With PET-OMAD-S+D3(BJ) (machine-learned potential), we obtain for BiGaSO6 [P312] a lowest optical phonon at the zone centre (negative if imaginary) of 96.35 cm⁻¹.

With DFT-HSE06, we obtain for Ag2CaBr4 [C2/m, #12] a calculated smallest direct gap of 3.318 eV.